Q: What does HISS give for the oxygen vacancy (V_O) close to the interface of arsenic-terminated In0.5Ga0.5As(001) with Al2O3 (5.2 Å into the amorphous Al2O3 from interface 1, the upper As-terminated (001) face of In0.5Ga0.5As against Al2O3, at a site bonded to 3 Al) (remark: one site in one model; one charge is only metastable; the glass itself may hold the carrier; the same calculation in HSE06 missed its lab check)?
A: The thermodynamic charge-state transition energy (+1/0) from the valence band top of In0.5Ga0.5As is 1.03 eV.